Within strained cells' stresses (r2SCAN), In4Ga3N7 (P31) (temperature: 600, bands: hse06, carriers: holes, doping: 19) is found to have an input longitudinal modulus for the AMSET calculation of 259 GPa.